According to DFT-PBEsol, Fe2 Ni9 Pt1 (P4/mmm) (remark: doubtful: it includes the strain energy of another functional's geometry) has an energy of formation of -0.1 eV/atom.